DFT results

When the loss of one H atom from adsorbed CH3CH2I to the Rh(111) surface, leaving CH3CHI* and H*, at a CH2CHCH2 precoverage of 3.0 per nm² (slab area 1.01 × 10⁻¹⁴ cm² per cell) is calculated with harmonic transition-state theory on optB88-vdW//rev-vdW-DF2 (remark: the same calculation in rev-vdW-DF2 missed its lab check on clean surfaces' barriers; the barrier may be too high, as the path starts above the reactants' lowest state; any barrier to entering the layer is left out), the log10(reaction probability per collision from the gas) at 300 °C, site blocking by the layer ignored is -3.6.
We ran DD-PBE0 on HSE06 geometries on a Cu_Y center in bixbyite Y2O3 (charge 0, spin 1, on the Y site with 6 O at a mean 2.28 Å, about S6 symmetry, nucleus: Cu with 6 O at 2.13 Å, part of the defect and with the most spin) (remark: not checked against measurements) and found that its ⁶³Cu quadrupole coupling constant CQ is 8.01 MHz.